Calculated properties

formula; space group; functional; electron mobility averaged over all directions at 300 K [cm²/Vs]; 300 K electron mobility parallel to the basal plane [cm²/Vs]; electron mobility along the c axis at 300 K [cm²/Vs]; orientation-averaged mobility of holes at 300 K [cm²/Vs]; μh,ab (300 K) [cm²/Vs]; μh,c (300 K) [cm²/Vs]
tetragonal MgAl₂GeN₄; I4̄, No. 82; PBEsol on HSE06 bands + SOC; 574.2; 622.0; 478.5; 13.19; 15.32; 8.927